Simulation summary

| Compound | Symmetry | System | Theory | Remark | Result |
|---|---|---|---|---|---|
| Nb3WV2C6 | #6 | neutral vacant niobium site (Va_{Nb}) (site 3 of 3), 24 atoms/cell | HISS | - | density of electronic states g(E) within roughly 0.4 eV on either side of the Fermi level 0.251 states/eV per atom |
| WAlO4 | C2/m | Fe substituting for Al, 1 in 8 | hybrid DFT (HSE06) | - | total magnetic moment per cell 3 μB; highest spin moment of any atom 2.978 μB |
| Sc2Zn3O6 | #160 | cadmium substitutional on zinc (Cd_{Zn}) (site 1 of 3), site fraction 1/9 | hybrid DFT (HSE06) | - | computed largest gap near EF 3.671 eV; computed E_LUMO − E_HOMO 3.671 eV |
| CaCuAs | #187 | - | hybrid DFT (HSE06) | - | density of electronic states g(E) within roughly 0.2 eV on either side of the Fermi level 0.142 states/eV per atom |
| Y5AuCu4 | #123 | (110)-oriented surface, film thickness 9.8 Å | DFT (r2SCAN) | - | specific surface energy 1.13 J m⁻² |
| InRhF6 | #12 | sheet, 1L nanosheet | HSE06+D3 | - | computed lowest direct band-gap energy E_dir 4.032 eV; orientationally averaged effective hole mass (harmonic average) 4.837 m0 |
| W5Ag3 | #71 | (100)-oriented surface, film thickness 5.0 Å | DFT (r2SCAN) | doubtful: the cell's symmetry or starting geometry may have kept it from a lower structure | mean NN distance 2.582 Å; geometric slab thickness excluding atomic radii 4.416 Å; minimum distance between any two atoms 2.452 Å |
| Cd3HgS4 | Pmn21 | - | HSEsol | - | computed band gap Eg 1.59 eV |
| TeSe2 | R-3m | sheet, 3 layers | r2SCAN+D3(BJ) | - | cleavage energy 0.34 J m⁻² |
| WMo2Pt | #38 | - | optB88-vdW | - | density of electronic states g(E) within roughly 0.4 eV on either side of the Fermi level 0.847 states/eV per atom |
| AuGaS2 | #166 | - | WC | - | computed largest gap near EF 0.606 eV; computed E_LUMO − E_HOMO 0.606 eV |
| MnCo5Zn2 | I4/mmm | (100) surface, 8.0 Å film | hybrid DFT (HSE06) | - | density of electronic states g(E) within roughly 0.2 eV on either side of the Fermi level 0.302 states/eV per atom; spin polarisation in the vicinity of the Fermi level -15.15 %; highest spin moment of any atom 4.062 μB |
| Cd3Hg2Se2Te3 | Cm | - | Stillinger-Weber (force field) | without LO-TO splitting | ω_max(Γ) 228 cm-1 |
| V3Mo2 | #166 | (11-20)-oriented surface, film thickness 8.5 Å | DFT-LDA | - | density of electronic states g(E) within roughly 0.2 eV on either side of the Fermi level 1.132 states/eV per atom |
| In7GaSe8 | Cm | sheet, 2 layers | N12 | - | orientationally averaged effective hole mass (harmonic average) 2.577 m0 |
| ScIn2N3 | #71 | - | DFT (r2SCAN) | - | Voigt–Reuss–Hill shear modulus 111.3 GPa; Young's modulus (Voigt–Reuss–Hill average) 280.2 GPa; polycrystalline Poisson's ratio ν (Hill average) 0.259; longitudinal sound speed in the polycrystalline material 6.929 km s⁻¹; vt (polycrystal) 3.954 km s⁻¹; θD from the mean sound velocity 566.7 K |
| TaSe2 | #187 | titanium substitutional on tantalum (Ti_{Ta}) (site 2 of 3), site fraction 1/16 | mBEEF | doubtful: the cells may differ in a second way, such as a distortion that only some of them made, so their differences needn't come from the stated change | density of electronic states g(E) within roughly 0.4 eV on either side of the Fermi level 0.576 states/eV per atom |
| Co5Pt3Pd2 | #123 | - | EAM (force field) | - | bulk modulus B 213 GPa |
| RbScS2 | R-3m | (11-20) surface, 9.5 Å film | r2SCAN+D3(BJ)-ATM | - | ionisation energy 4.41 eV |
| Pd6Ge2S | #189 | (10-10)-oriented surface, film thickness 12.0 Å | hybrid DFT (HSE06) | - | density of electronic states g(E) within roughly 0.2 eV on either side of the Fermi level 0.335 states/eV per atom |
| Zn2Si2As3Sb | #5 | tin substitutional on antimony (Sn_{Sb}), site fraction 1/4 | DFT (PBEsol) | - | computed largest gap near EF 0.396 eV; computed E_LUMO − E_HOMO 0.000 eV |
| TiPt3Cu2 | #10 | - | DFT (r2SCAN) | - | density of electronic states g(E) within roughly 0.4 eV on either side of the Fermi level 0.391 states/eV per atom |
| CaNi4Sn2 | #140 | (101)-oriented surface, film thickness 8.1 Å | DFT-LDA | doubtful: it includes the strain energy of another functional's geometry | specific surface energy 1.54 J m⁻² |
| Mg4BiSbP2O12 | #38 | - | SOGGA11 | - | computed band gap Eg 4.27 eV |
| BaZnGa | #62 | (010)-oriented surface, film thickness 9.7 Å | DFT (PBEsol) | - | specific surface energy 0.62 J m⁻² |
| Ca2MnI6 | - | Co substituting for Mn in a sheet, 1 in 4 | HSE12s | - | computed largest gap near EF 4.004 eV; computed E_LUMO − E_HOMO 4.004 eV; total magnetic moment per cell 18 μB; highest spin moment of any atom 4.618 μB |
| Ti6ZnBi | #200 | magnesium substitutional on bismuth (Mg_{Bi}), site fraction 1/4 | r2SCAN+SOC | doubtful: the average over energy may be far from the value at the Fermi level itself, and can even change the other way | density of electronic states g(E) within roughly 0.4 eV on either side of the Fermi level 1.306 states/eV per atom |
| Zr2TiN2 | #12 | (010)-oriented surface, film thickness 6.9 Å | WC | doubtful: it includes the strain energy of another functional's geometry | specific surface energy 1.90 J m⁻² |
| Pd5Au2Zn2 | C2/m | (010) surface, 7.9 Å film | MACE-MPA-0 (machine-learned potential) | - | specific surface energy 1.29 J m⁻² |
| SnPt2O6 | - | neutral vacant oxygen site (Va_{O}) (next to 3 Pt) in a sheet, 27 atoms/cell | GAM | doubtful | ionisation energy 7.03 eV |
| CaRh2GaSi | P4/nmm | - | DFT (PBEsol) | - | lowest zone-center optical phonon frequency (negative if imaginary) 67.99 cm-1 |
| Rh2Zn4GeSi | #187 | neutral vacant rhodium site (Va_{Rh}) (next to 3 Ge and 8 Zn), 32-atom supercell, referenced to the pure elements | DFT (PBEsol) | - | formation enthalpy 1.97 eV |